Computed values

tetragonal ordered Ca2Sb0.5As0.5 in I4mm was studied in PBEsol, where its heat of formation equals -0.92 eV/atom.